Task: estimate the DFT (r2SCAN) result for 413 MAX phase AlTi4N3.
Answer: width of the hyperbolic energy window 0.00 eV, chroma √(a*² + b*²) 10, CIE 1976 lightness (L*) 84, redness (a*) -1, CIELAB yellow-blue coordinate b* 10 and smallest principal value of ħω_p 1.66 eV

Q: What does DFT (r2SCAN) give for BaMg2Pb2 (I4/mmm)?
A: The width of the hyperbolic energy window is 0.00 eV, the chroma √(a*² + b*²) is 2, the CIE 1976 lightness (L*) is 78, the redness (a*) is 2, the CIELAB yellow-blue coordinate b* is 2 and the smallest principal value of ħω_p is 2.41 eV.

Q: What does DFT (r2SCAN) give for ordered Ba1.5Ca0.5Pt (R3m)?
A: The width of the hyperbolic energy window is 0.00 eV, the chroma √(a*² + b*²) is 25, the CIE 1976 lightness (L*) is 69, the redness (a*) is -8, the CIELAB yellow-blue coordinate b* is 24 and the smallest principal value of ħω_p is 2.12 eV.

Task: estimate the DFT (r2SCAN) result for Hf4CN3 (R-3m).
Answer: width of the hyperbolic energy window 0.00 eV, chroma √(a*² + b*²) 45, CIE 1976 lightness (L*) 92, redness (a*) -7, CIELAB yellow-blue coordinate b* 44 and smallest principal value of ħω_p 6.24 eV